DFT results

formula; space group; system; theory; remark; result
Hf; P63/mmc; Nb on Hf's site at the I2 stacking fault on (0001); RPBE on r2SCAN geometries; not checked against measurements; segregation energy at the site closest to the fault plane (negative = bound) -0.144 eV
Rh; Fm-3m; free-standing 0.98 nm diameter [100] nanowire, 21 atoms per repeat; r²SCAN; magnetic here, unlike the bulk, perhaps spuriously; "mean relative bond-length change Δd/d0 on relaxing the ideal bulk-truncated structure -1.7 %; maximum internuclear distance across the wire 8.2 Å"